[HSE06-D3(BJ)//r2SCAN+rVV10] clean GaAs(110), reaction Ga(CH3)3(g) → Ga(CH3)2* + CH3* (dissociative adsorption; Ga(CH3)2 goes to the N atom and CH3 to the Ga atom) at two bonded surface atoms (bare Ga and bare N), 1.35 nm² cell (remark: not checked against measurements; the adsorbed state is at another site): adsorption energy before reaction (negative if bound) = -1.12 eV
[r2SCAN+rVV10] mono-H-terminated Ge(111), one H per top-layer Ge, etch step (*Ge)3GeCl + H2O(g) → (*Ge)2GeCl(OH) + *GeH (H2O breaking the Ge-Ge back bond), surface area of 1.25 nm² per cell (remark: not checked against measurements): adsorption energy before reaction (negative if bound) = -0.22 eV, reaction energy with the separated reactants as the zero of energy = 0.76 eV
[ωB97M-V//r2SCAN+rVV10] fluorinated α-Al₂O₃ (0001) surface with an F coverage of 15.3 nm⁻², ligand transfer F* + CH3COCl → Cl* + CH3COF, which hands Cl to a top Al atom (originally bonded to 3 O and 3 F), surface area of 1.37 nm² per cell (remark: not checked against measurements): adsorption energy before reaction (negative if bound) = -0.30 eV, ΔE_r between separated reactants and separated products, surface in its lowest-lying structure found = 0.84 eV
[ωB97M-V//r2SCAN+rVV10] otherwise bare AlSb(110), reaction PH3(g) + Cl* → PH2* + HCl(g) (exchange with a surface group; the molecule's H atom bonds to the surface group's Cl atom, and the rest of the molecule stays on the surface) at a surface Al atom, H adsorbed on a neighbouring Sb atom, 1.61 nm² slab cell (remark: not checked against measurements): adsorption energy before reaction (negative if bound) = -1.14 eV, ΔE_rxn from the separated reactants to the separated products = 1.14 eV
[r2SCAN+rVV10] amorphous HfO₂ at zero adsorbate coverage, etch step CH3F(g) → CH3 (on 1 O) + F (on 1 Hf), with the surface's O-Hf formed, and Hf-O parted (CH3F breaking its C-F bond), surface area of 1.19 nm² per cell (remark: not checked against measurements; one patch of a glass that a learned potential made): adsorption energy before reaction (negative if bound) = -1.06 eV, reaction energy with the separated reactants as the zero of energy = -1.96 eV
[rev-vdW-DF2//r2SCAN+rVV10] β-Si3N4(0001) with 6.0 F and 6.0 NH per nm², ligand transfer F* + SOCl2 → Cl* + SOFCl, which hands Cl to a top Si atom (originally bonded to 3 N and 1 F), 1.50 nm² cell (remark: not checked against measurements): adsorption energy before reaction (negative if bound) = -0.38 eV, ΔE_rxn (separated reactants → separated products) = 0.60 eV, energy of the adsorbed products relative to the separated reactants, before desorption = 0.38 eV, desorption energy (E_des) of the gas-phase product = 0.22 eV
[r2SCAN+rVV10] Si0.5Ge0.5(100)-(2×1), with one H on each dimer atom, etch step (*Ge)(*Si)(*SiH)GeF + HF(g) → (*Ge)(*Si)GeF2 + *SiH2 (HF breaking the Ge-Si dimer bond), at the Ge that starts bonded to F at 1.77, Si at 2.40, Si at 2.46 and Ge at 2.44 Å, whose 2.46 Å bond breaks, 1.22 nm² cell (remark: not checked against measurements; one random arrangement of the alloy): reactant adsorption energy (negative if bound) = -0.57 eV, product energy minus the sum of the isolated reactant energies = -0.80 eV
[HSE06-D3(BJ)//r2SCAN+rVV10] clean (2×2)-reconstructed GaAs(111)A surface, reaction Ga(C2H5)3(g) → Ga(C2H5)2* + C2H5* (dissociative adsorption; Ga(C2H5)2 goes to the As atom and C2H5 to the Ga atom) at two bonded surface atoms (bare Ga and bare As), A = 1.66 nm² per surface cell (remark: not checked against measurements): adsorption energy before reaction (negative if bound) = -1.09 eV, reaction energy with the separated reactants as the zero of energy, to the product = -1.81 eV
[rev-vdW-DF2//r2SCAN+rVV10] 5-coordinate surface site on α-AlF₃(01-12), ligand transfer F* + HBr → Br* + HF, which hands Br to a top Al atom (originally bonded to 5 F), surface area of 1.92 nm² per cell (remark: not checked against measurements): adsorption energy before reaction (negative if bound) = -0.85 eV
[ωB97M-V//r2SCAN+rVV10] 4H-SiC(0001) with one OH on each top Si atom, reaction O-H* + Ti(NMe2)4 → O-Ti(NMe2)3* + HNMe2 (first ligand exchange), A = 0.98 nm² per surface cell (remark: not checked against measurements; on the hexagonally stacked one of this polytype's two terraces): adsorption energy before reaction (negative if bound) = -0.82 eV, ΔE_rxn from the separated reactants to the separated products = -1.13 eV, E(adsorbed products) − E(separated reactants), before desorption = -0.84 eV
[rev-vdW-DF2//r2SCAN+rVV10] α-quartz SiO2(0001) with 9.7 F per nm², etch step (*O)2SiF2 + CF3(g) → (*O)SiF2(CF3) + *O• (CF3• breaking the Si-O back bond, from the Si side), 1.44 nm² cell (remark: not checked against measurements): adsorption energy before reaction (negative if bound) = -0.12 eV, reaction energy with the separated reactants as the zero of energy = 2.42 eV
[r2SCAN+rVV10] monoclinic ZrO₂(001) ALD starting surface with 7.5 bridging hydroxyls (OH) per nm², reaction O-Hf(C5H5)(NMe2)2* + H2O → O-Hf(C5H5)(NMe2)(OH)* + HNMe2 (co-reactant's ligand exchange; following O-H* + HfCp(NMe2)3 → O-Hf(C5H5)(NMe2)2* + HNMe2; the grafted Hf is bonded to two O and one OH of the surface), A = 1.07 nm² per surface cell (remark: not checked against measurements): adsorption energy before reaction (negative if bound) = -0.96 eV, ΔE_rxn from the separated reactants to the separated products = -0.56 eV, ΔE_rxn from the separated reactants to the separated products, at the most favourable site found = -1.15 eV, E(adsorbed products) − E(separated reactants), before desorption = -0.70 eV, E_des of the gaseous product = 0.14 eV
[r2SCAN+rVV10] Si(110), with one H on each top Si atom, etch step (*Si)(*SiH)2SiBr + Br2(g) → (*Si)(*SiH)SiBr2 + *SiHBr (Br2 breaking the Si-Si chain bond), 1.25 nm² cell (remark: not checked against measurements): reactant adsorption energy (negative if bound) = -0.33 eV, product energy relative to the separated reactants at the best site found = -0.65 eV
[ωB97M-V//r2SCAN+rVV10 with a CCSD(T) cluster correction] Ge(001)-(2×1)-H surface, reaction SiH4(g) + H* → SiH3* + H2(g) (exchange with a surface group; the molecule's Si atom gives one of its own H atoms to the leaving group, and takes the surface's) at a surface Sn atom next to Ge, A = 2.56 nm² per surface cell (remark: not checked against measurements): adsorption energy before reaction (negative if bound) = -0.26 eV, ΔE_rxn from the separated reactants to the separated products = -0.31 eV, E(adsorbed products) − E(separated reactants), before desorption = -0.38 eV, E_des of the gaseous product = 0.07 eV
[HSE06-D3(BJ)//r2SCAN+rVV10] bare AlAs(110), reaction Ga(C2H5)3(g) → Ga(C2H5)2* + C2H5* (dissociative adsorption; Ga(C2H5)2 goes to the As atom and C2H5 to the Al atom) at two bonded surface atoms (bare Al and bare As), A = 1.36 nm² per surface cell (remark: not checked against measurements): adsorption energy before reaction (negative if bound) = -1.82 eV, reaction energy with the separated reactants as the zero of energy, to the product = -2.20 eV
[rev-vdW-DF2//r2SCAN+rVV10] otherwise clean AlN(10-10), reaction Ga(CH3)3(g) + NH2* → NH(Ga(CH3)2)* + CH4(g) (exchange with a surface group; the two bonds swap partners) at a surface Al atom, a neighbouring N bears H, 1.23 nm² cell (remark: not checked against measurements; the reference surface relaxed to a lower form; the surface rearranged as it relaxed): adsorption energy before reaction (negative if bound) = -1.50 eV